Calculated properties

C on Si's site near the interface of nitrided SiO2 on the polar faces of 4H-SiC, 1.1 Å into the 4H-SiC from interface 2, the C face, (000-1), of 4H-SiC against nitrided SiO2, at a site bonded to 2 C + 2 N; DFT-HSE06 (remark: one site in one model; this method missed its lab check); thermodynamic transition level ε(-1/-2) relative to the 4H-SiC valence band maximum 2.35 eV; (-1/-2) level below EC of 4H-SiC 0.78 eV; (-1/-2) charge transition level above the VBM of amorphous SiO₂ 4.64 eV; trap level (-1/-2) below EC of a-SiO₂ 2.84 eV